Computed values

rev-vdW-DF2//r2SCAN+rVV10 gives the reaction HF(g) → F(surface) + 1/2 H2(g) on F/Al(100) with 0.8 F atoms nm⁻² adsorbed on the originally clean surface (lateral cell area of 1.27 nm²) (remark: r2SCAN+rVV10 missed its lab check) a ΔEr averaged over coverage from 0 to this value of -1.48 eV.
rev-vdW-DF2//r2SCAN+rVV10 predicts that the reaction Br(g) → Br(surface) on initially bare NiSi(010), in the setting Pnma, whose b is the shortest axis, after adsorbing 10.6 Br per nm² (1.13 nm² cell) (remark: not checked against measurements; a rebuilt layer, which a real surface needn't reach; the starting surface has a lower form) has a ΔEr averaged over coverage from 0 to this value of -2.70 eV.
RPBE//r2SCAN+rVV10 gives the reaction O(surface) + 1/2 S2(g) → S(surface) + 1/2 O2(g) on initially bare monoclinic ZrO2(-111), after replacing 3.0 O per nm² by S (1.33 nm² cell) (remark: not checked against measurements) a ΔEr averaged over coverage from 0 to this value of 1.60 eV.
HSE06//r2SCAN+rVV10 predicts that the reaction OH(surface) + HBr(g) → Br(surface) + H2O(g) on structurally rearranged OH-functionalized amorphous InGaZnO4 surface following OH-to-Br ligand exchange at 6.9 nm⁻² (lateral cell area of 1.16 nm²) (remark: not checked against measurements; a rebuilt layer, which a real surface needn't reach; one patch of a glass that a learned potential made) has a ΔEr averaged over coverage from 0 to this value of -0.49 eV and a mean energy change of the reaction on going from 5.2 nm⁻² to this coverage of -0.08 eV.